DFT results

* CdZn3S3Te in P3m1, No. 156: r2SCAN meta-GGA (remark: without LO-TO splitting) highest phonon wavenumber at q = 0 (without LO–TO splitting) 336 cm-1
* HfSiN2O in Cc, No. 9: DFT (PBEsol) (remark: doubtful: it includes the strain energy of another functional's geometry) formation enthalpy -1.84 eV/atom
* zinc telluride in P6_222, No. 180: PET-OMAD-S (machine-learned potential) lowest zone-center optical phonon frequency (negative if imaginary) 46.80 cm-1
* In2GaB3N6 in Cm: PET-MAD-S 1.6 (machine-learned potential) (remark: without LO-TO splitting) highest phonon wavenumber at q = 0 (without LO–TO splitting) 1147 cm-1
* Au2Ag3Cu3 in P4mm: EAM (force field) lowest zone-center optical phonon frequency (negative if imaginary) 74.68 cm-1
* Ga2Al2PSb3 in Pm, No. 6: DFT (PBEsol) (remark: without LO-TO splitting) highest phonon wavenumber at q = 0 (without LO–TO splitting) 400 cm-1
* Ni4Bi3Sb in P-3m1, No. 164, P-3m1 chemical order, 25% hetero-pairs: DFT (PBE) (remark: doubtful: it includes the strain energy of another functional's geometry) formation enthalpy -0.07 eV/atom
* antimony sulfobromide in Pnma, No. 62, biaxially strained by +2.4% in the (100) plane, cell otherwise fixed: PBE0@PBE calculated direct band gap 3.148 eV [experimental value: unstrained SbSBr (Pnma): optical gap = 2.22 eV (optical absorption)]
* titanium trialuminide in I4/mmm, No. 139, in the ZrAl3 lattice: DFT (PBE) near-Fermi-level density of states (DOS, window half-width ≈ 0.2 eV) 0.380 states/eV per atom, G_VRH 61.89 GPa, polycrystalline Young's modulus (Hill) 142.8 GPa, second-order elastic constant C11 154.1 GPa, second-order elastic constant C12 37.63 GPa, second-order elastic constant C13 22.67 GPa [experimental value: unstrained TiAl3 (tI8, I4/mmm): shear modulus = 93 GPa (polycrystal, average of single-crystal constants), Young's modulus = 215.7 GPa (polycrystal, average of single-crystal constants)]
* Mn3Co3Al2N2 in Pmmm, No. 47: MACE-MPA-0 (machine-learned potential) bulk modulus B0 185 GPa
* 2H-silver indium oxide in P6_3/mmc, No. 194, (0001)-plane biaxial strain: -2%: DFT-LDA reciprocal of the direction-averaged inverse hole effective mass 1.073 m0, E_strain 7.742 meV atom⁻¹, average in-plane stress (tensile positive) -4.494 GPa
* CoSBr in Pmmn, No. 59: DFT (PBE) (remark: doubtful: it includes the strain energy of another functional's geometry) formation enthalpy -0.48 eV/atom
* MoCo in P-6m2, on the lattice of MoRu: r2SCAN meta-GGA magnetization M 0.67 μB per atom
* L12 NbRu3 in Pm-3m, No. 221, (001)-plane biaxial strain: -2.4%: r2SCAN meta-GGA lowest zone-center optical phonon frequency (negative if imaginary) 139.1 cm-1
* MgZnO2 in P3m1, +1% biaxial strain in the (0001) plane: DFT (PBE) atomic volume 12.4 Å^3/atom
* CsNaTe in P4/nmm, No. 129: PBE0@PBE calculated energy gap 3.40 eV
* Zn5S2Se2Te in I-4m2, No. 119, +2% [001] uniaxial strain: Stillinger-Weber (force field) atomic volume 23.0 Å^3/atom
* Cd2HgSSe2 in I-4m2, No. 119: Stillinger-Weber (force field) (remark: without LO-TO splitting) highest phonon wavenumber at q = 0 (without LO–TO splitting) 367 cm-1
* ordered W0.5Mo0.5O3 in P4/mmm, No. 123: PET-MAD-S 1.6 (machine-learned potential) lowest zone-center optical phonon frequency (negative if imaginary) -345.0 cm-1
* CsKBrI in P4mm, -2% biaxial strain in the (100) plane: DFT (PBEsol) E_strain 1.701 meV atom⁻¹, average in-plane stress (tensile positive) -0.284 GPa
* AgBiCl4, 2D slab: r2SCAN meta-GGA calculated direct band gap 2.038 eV
* ZrMoSe4 in P-6m2, No. 187: GFN1-xTB (tight binding) (remark: doubtful: it relaxed to a cell whose proportions differ from the given one's by over 8%) atomic volume 21.9 Å^3/atom
* GeSi2O6 in C222, No. 21, +1% strain along the [001] axis, no transverse cell relaxation: r2SCAN meta-GGA E_strain 0.603 meV atom⁻¹, uniaxial stress σ (positive in tension) 1.797 GPa
* Ge2BiSbTe5 in P1: DFT (PBEsol) atomic volume 30.4 Å^3/atom